{"formula": "Al2SiTe", "sg": "I-42d", "case": "(110) surface", "xc": "DD-RSH-CAM, as a correction to r2SCAN", "electron affinity (EA) from the DD-RSH-CAM hybrid functional [eV]": 3.67, "IP (DD-RSH-CAM, most stable surface) [eV]": 5.33}
{"formula": "Cs2PbO2", "sg": "P-1", "case": "(011) surface", "xc": "DD-RSH-CAM, as a correction to r2SCAN", "electron affinity (EA) from the DD-RSH-CAM hybrid functional [eV]": 0.24, "IP (DD-RSH-CAM, most stable surface) [eV]": 4.06}
{"formula": "orthorhombic MgGeN2", "sg": "Pna21", "case": "(010) surface", "xc": "DD-RSH-CAM, as a correction to r2SCAN", "electron affinity (EA) from the DD-RSH-CAM hybrid functional [eV]": 2.02, "IP (DD-RSH-CAM, most stable surface) [eV]": 6.91}
{"formula": "InSnCl₃(0001) surface", "sg": "R3̄", "xc": "DD-RSH-CAM, as a correction to r2SCAN+rVV10", "remark": "about 0.6 eV more on a face of like energy", "electron affinity (EA) from the DD-RSH-CAM hybrid functional [eV]": 1.74, "IP (DD-RSH-CAM, most stable surface) [eV]": 5.69}
{"formula": "AgAlO₂(110) surface", "sg": "Pna2₁", "xc": "DD-RSH-CAM, as a correction to r2SCAN", "remark": "from the mean of two faces 0.8 eV apart", "electron affinity (EA) from the DD-RSH-CAM hybrid functional [eV]": 4.13, "IP (DD-RSH-CAM, most stable surface) [eV]": 8.03}
{"formula": "Ga₇BN₈(001) surface", "sg": "Cm", "xc": "DD-RSH-CAM, as a correction to r2SCAN+rVV10", "remark": "from the mean of two faces 0.4 eV apart", "electron affinity (EA) from the DD-RSH-CAM hybrid functional [eV]": 2.84, "IP (DD-RSH-CAM, most stable surface) [eV]": 6.70}
{"formula": "Pb₂O₃(100) surface", "sg": "P2₁/c", "xc": "DD-RSH-CAM, as a correction to r2SCAN", "electron affinity (EA) from the DD-RSH-CAM hybrid functional [eV]": 3.67, "IP (DD-RSH-CAM, most stable surface) [eV]": 6.19}
{"formula": "Ag₂InBS₄(101) surface", "sg": "I4̄", "xc": "DD-RSH-CAM, as a correction to r2SCAN+rVV10", "remark": "from the mean of two faces 0.3 eV apart", "electron affinity (EA) from the DD-RSH-CAM hybrid functional [eV]": 3.92, "IP (DD-RSH-CAM, most stable surface) [eV]": 6.48}
{"formula": "MgHgSe₂(010) surface", "sg": "Pmn2₁", "xc": "DD-RSH-CAM, as a correction to r2SCAN", "electron affinity (EA) from the DD-RSH-CAM hybrid functional [eV]": 4.75, "IP (DD-RSH-CAM, most stable surface) [eV]": 6.52}
{"formula": "dolomite-type CaSn(BO₃)₂(011̄2) surface", "xc": "DD-RSH-CAM, as a correction to r2SCAN", "remark": "about 0.9 eV less on a face of like energy", "electron affinity (EA) from the DD-RSH-CAM hybrid functional [eV]": 2.28, "IP (DD-RSH-CAM, most stable surface) [eV]": 10.31}
{"formula": "orthorhombic ZnSiN₂(100) surface", "sg": "Pna2₁", "xc": "DD-RSH-CAM, as a correction to r2SCAN", "electron affinity (EA) from the DD-RSH-CAM hybrid functional [eV]": 1.83, "IP (DD-RSH-CAM, most stable surface) [eV]": 7.34}
{"formula": "β-Li₃PO₄(010) surface", "sg": "Pmn2₁", "xc": "DD-RSH-CAM, as a correction to r2SCAN", "electron affinity (EA) from the DD-RSH-CAM hybrid functional [eV]": -1.58, "IP (DD-RSH-CAM, most stable surface) [eV]": 9.35}